Q: What does ωB97M-V//PBE0-D3(BJ) give for the gas-phase reaction Ge(SMe)4 → Ge(SMe)3 + SMe (remark: not checked against measurements)?
A: The BDE at 298 K is 300.6 kJ mol⁻¹, the Gibbs energy change on reaction at 298 K and 1 bar is 244 kJ mol⁻¹, the Gibbs energy change on reaction at 500 K and 1 bar is 203 kJ mol⁻¹ and the Gibbs energy change on reaction at 700 K and 1 bar is 163 kJ mol⁻¹.

Q: What does ωB97M-V give for the gas-phase reaction MoOBr4 + NH3 → MoOBr3(NH2) + HBr (remark: not checked against measurements; the program warned about an electronic state; the barrier from the reactants' complex may be much higher)?
A: The single-step enthalpy barrier at 298 K from separated reactants is 49.6 kJ mol⁻¹, the single-step Gibbs energy of the transition state relative to separated reactants at 298 K and 1 bar is 94 kJ mol⁻¹, the single-step Gibbs energy of the transition state relative to separated reactants at 500 K and 1 bar is 126 kJ mol⁻¹, the single-step Gibbs energy of the transition state relative to separated reactants at 700 K and 1 bar is 157 kJ mol⁻¹ and the entropy change from separated reactants to the transition state of one step (298 K, 1 bar) is -150 J/(mol K).

Q: What does LAK on r²SCAN geometries give for an O atom (bonded to 1 In, 1 Ga and 2 Zn; 3.26 Å from the defect) at an O vacancy holding one H (charge +1; as H on metal; the missing O was bonded to 2 In, 1 Ga and 1 Zn; nearest metals Ga at 2.0 Å, In at 2.3 Å, Zn at 2.3 Å, In at 2.4 Å and Zn at 3.3 Å) in non-crystalline InGaZnO4 (remark: such values missed their lab check; a learned potential made the glass)?
A: The ¹⁷O quadrupolar coupling constant C_Q is -2.24 MHz.

Task: estimate the PBEsol result for B at the Mo(110)/Si-terminated 3C-SiC(111) coincidence interface (one impurity atom per 0.84 nm², near-coincidence match of 6:5 surface cells, in-plane rotation 19.5°, misfit accommodated by straining SiC 2.3% and 0.2%) (remark: not checked against measurements; an idealized interface, with no sites tried inside the SiC).
Answer: segregation energy at the most stable site, relative to an interstitial site in bulk Mo (negative = favorable segregation) -2.11 eV

Task: estimate the r2SCAN result for an O atom (bonded to 2 In and 2 Zn at 1.95 to 2.19 Å) (the higher in coupling of 2 such) in non-crystalline In–Ga–Zn oxide with [In]:[Ga]:[Zn] = 5:1:3 (pristine, quenched model 2) (remark: such values missed their lab check; a learned potential made the glass).
Answer: ¹⁷O quadrupolar coupling constant C_Q -1.15 MHz and asymmetry parameter η of the electric field gradient tensor 0.34

Task: estimate the HSE06-D3(BJ)//r²SCAN+rVV10 result for tricarbonyl(trimethylenemethane)ruthenium adsorbed on a full inhibitor layer of bis(dimethylamino)dimethylsilane (bound by SiMe2(NMe2)2 + H* → SiC4H12N* + C2H7N; 1.8 per nm²), less one molecule per cell, on amorphous Al2O3 surface with an OH density of 7.2 nm⁻² (surface cell area 1.11 nm²) (remark: not checked against measurements; one patch of a glass that a learned potential made; the slab has a lower form).
Answer: molecular adsorption energy (negative if bound) -0.84 eV

Q: What does r2SCAN give for a Si dangling bond (backed by two Si and one O) with added Cl near the interface of HfO2 on Si(001) (0.6 Å into the Si from interface 2, the lower (001) face of Si against HfO2) (remark: one site in one model; the site was built around H, so may be tight; a lower structure may be missing; not checked against measurements)?
A: The ΔE_pass (molecular Cl2 reference, EF at Si midgap, negative if exothermic) is -2.92 eV and the E(products) − E(reactants) for passivation by HCl yielding 1/2 H2, with εF at silicon midgap is -1.96 eV.

Task: estimate the r2SCAN result for the Al_Zr–H_i center in HfO4Zr (Pc) (polar orthorhombic phase, alternating Hf and Zr (001) layers, charge state 0, C1 symmetry) (remark: further local modes may be missing).
Answer: H-O bond distance at the defect site 0.978 Å, d(H···O) from the defect H to the closest acceptor it faces 1.842 Å and total spin moment m_spin 0 Bohr magnetons

Q: What does transition-state theory on PBEsol give for Ru/Co(2 ML)/Cu(111) (single adatom, pseudomorphic film) (remark: not checked against measurements; the added element's arrangement is assumed; only a scale, as the barrier is under 3 kT)?
A: The k_hop per path along the easiest direction (T = 250 °C) is 1.6e+11 s⁻¹ and the k_hop per path along the easiest direction (T = 400 °C) is 2.9e+11 s⁻¹.

Q: What does HSE06 ΔSCF on r²SCAN+rVV10 geometries give for an O atom (bonded to H and C) of gaseous 1-dimethylamino-2-methyl-2-propanol (Hdmamp) (isolated molecule)?
A: The O 1s ionization potential (IP, relative to vacuum, aligned to one experimental line) is 537.72 eV and the EB(O 1s) − EB(O 1s of O bonded to 2 H in gas-phase H2O) is -2.18 eV.

Task: estimate the LDA on r²SCAN+rVV10 geometries result for a substrate-free HfO2 film with a thickness of 6 cation layers, cut parallel to the (001) plane of the polar Pca21 crystal (titanium substituted for hafnium in the surface cation layer on the positive polar side, 1 per 52 Å² (1×2) cell, each cell with 2 OH⁻ added on the positive side and 2 H⁺ on the negative, polar axis along c) (remark: not checked against measurements; sensitive to the arrangement of H).
Answer: vacuum-level offset of the doped film minus that of the undoped film (positively polarized surface relative to negatively polarized surface) -0.11 eV

Task: estimate the TASK result for complex of one oxygen vacancy and 2 fluorine atoms near the a-Al2O3/a-InGaZn4O7 interface (d_int = 0.2 Å (in a-Al2O3, from interface #1)) (remark: one site in one model; shallow levels aren't counted).
Answer: energetically favored charge state with the Fermi level at the top of the valence band of amorphous InGaZn4O7 1 e and stable charge state with the Fermi level at the conduction band minimum of a-InGaZn4O7 0.00 e

Task: estimate the HSE06 ΔSCF result for an Al atom (bonded to 5 O at 1.86 to 1.94 Å and 1 As at 2.79 Å; 1.8 Å into the amorphous Al2O3 from the interface) in a stack of Al2O3 on the As-terminated GaAs(001) surface (remark: atoms' shifts narrowly missed their lab check; one small model of the interface; the frozen core made Al's shifts 12% off in test molecules).
Answer: Al 2p binding energy shift relative to the average inside the amorphous Al2O3 -0.80 eV

Task: estimate the r²SCAN+rVV10 result for the band of the scissor of GeH2 bonded to two Si (one mode per cell) at the reacting site before the step Cl* + H* → HCl(g) (with one atom from each of two neighbouring top atoms that aren't dimerised (SiH-Cl and GeH-H); each site atom also has an outer H) on otherwise H-passivated Si(001)-(2×1) surface (2.4 nm² surface cell).
Answer: harmonic wavenumber 844 cm^-1 and harmonic freq. (deuterated, H → D) 601 cm^-1

Task: estimate the RPBE//rev-vdW-DF2 result for Al–Cl bond cleavage in adsorbed Al(CH3CH(CH2)CH3)Cl to give adsorbed Al(CH3CH(CH2)CH3) and Cl on Al/Ir-terminated IrAl(110) (remark: this method puts whole depositions too far uphill).
Answer: ΔrE for separately adsorbed species 0.10 eV

Q: What does r²SCAN+rVV10 give for the reaction P-O + H2 → P-H + H-O of one molecule with one P-O bond in borophosphosilicate glass with three B and two P to 14 Si (modelled as Si28B6P4O75) (at one 1.58 Å bond picked for a low transition state, with the attacked P bonded to 4 O, and the leaving O to 1 P and 1 Si at an angle of 122° to the bond) (remark: the glass is a bond-switching model; includes a settling of the glass itself)?
A: The zero-point energy correction to the reaction energy (relative to the free gas and the empty glass) is 0.28 eV.

Q: What does transition-state theory on rev-vdW-DF2//r²SCAN+rVV10 give for the reaction PH3(g) → PH2* + H* (dissociative adsorption) at the two atoms of one dimer (bare Si and bare Si) on clean Si(001)-2×1, with one Ge atom in the nearest like top site that isn't bonded to the site (2.36 nm² cell) (remark: r2SCAN+rVV10 missed its lab check on barriers)?
A: The log10 r (r in s⁻¹ per free site), from the gas phase at 1 Torr and 600 °C is 4.5, the log10 r (r in s⁻¹ per free site), from the gas phase at 1 Torr and 800 °C is 4.2 and the log10 r (r in s⁻¹ per free site), from the gas phase at 1 Torr and 1000 °C is 4.0.

Q: What does RPBE//rev-vdW-DF2 give for Al(CH3)3 adsorbed on Al/Ni-terminated NiAl(110) precovered with 0.6 iPr-amd per nm² (1.64 nm² cell, iPr-amd: N,N'-diisopropylacetamidinate) (remark: the same calculation in rev-vdW-DF2 missed its lab check on clean surfaces; the clean surface's cell may differ in width)?
A: The E_ads − E_ads(clean surface), positive if weaker is 0.02 eV.

Task: estimate the a mean-field microkinetic model on RPBE//rev-vdW-DF2 (worse than guessing on published processes) result for NiSi-on-NiSi(111) thermal ALD (Ni/Si-terminated starting surface, Ni(PF3)4 pulse then SiH3Cl pulse) (doses: 10 Pa for 2 s then 100 Pa for 10 s, with 5 s purges) (remark: this model missed its lab check; no growth of NiSi; that may be false, as this functional puts deposition too far uphill).
Answer: net Ni gain per ALD cycle at a substrate temperature of 100 °C 0.00 atoms/nm², net Si gain per ALD cycle at a substrate temperature of 100 °C 0.00 atoms/nm², net Ni gain per ALD cycle at a substrate temperature of 200 °C 0.00 atoms/nm², net Si gain per ALD cycle at a substrate temperature of 200 °C 0.00 atoms/nm², net Ni gain per ALD cycle at a substrate temperature of 300 °C 0.00 atoms/nm² and net Si gain per ALD cycle at a substrate temperature of 300 °C 0.00 atoms/nm²

Task: estimate the r2SCAN result for O_i in β-N4Si3 (P63/m).
Answer: d_min(O–N), q = +1 1.34 Å, d_min(O–Si), q = -1 1.77 Å and d_min(O–Si), q = -2 1.76 Å

Q: What does r²SCAN + T-matrix and Boltzmann transport give for Sb_Ga in α-GaN (isotropic average, with 1e20 neutral defects per cm³) (remark: this method missed its lab check)?
A: The κL (300 K, boundary MFP 20 nm) is 15.4 W m-1 K-1, the κL (300 K, boundary MFP 100 nm) is 30.9 W m-1 K-1 and the κL (300 K, boundary MFP 1000 nm) is 50.3 W m-1 K-1.

Task: estimate the r²SCAN+rVV10 result for Co_N in free-standing monolayer h-BN (remark: depends on the cell's size; not checked against measurements).
Answer: formation energy when neutral (from hcp Co and N2 gas) 7.94 eV

Task: estimate the transition-state theory on rev-vdW-DF2//r²SCAN+rVV10 (no better than guessing on published processes) result for the initial uptake of (cyclopentadienyl)tris(dimethylamido)hafnium after the inhibitor methanesulfonic acid (100 Pa; a full layer wherever it stays) on bare Cu(111) versus amorphous HfO2 with 6.7 OH per nm² (precursor at 10 Pa) (remark: this method missed its lab check on sticking probabilities; first steps on ideal surfaces, not a film's selectivity; one patch of a glass that a learned potential made; the limits are for a further step that takes 1 s or no time; this approach missed its lab check on selectivity; uptake on Cu(111) is rough; uptake on HfO2 is rough).
Answer: lower limit of log_10[R_uptake(Cu(111))/R_uptake(HfO2)] at 150 °C 6.3 and upper limit of log10 of the uptake rate on Cu(111) over that on HfO2 at 150 °C 7.5

Task: estimate the RPBE on rescaled r²SCAN geometries result for a freestanding (111) thin film (t = 1.83 nm) of NTi (Fm-3m) (atomic layers: 15, termination: Ti on both faces).
Answer: max. site magnetic moment 0.44 Bohr magnetons, lowest signed atom-resolved magnetic moment (positive along the largest moment) -0.08 Bohr magnetons and Σμ_i over all atoms in the 15-atom cell 0.72 Bohr magnetons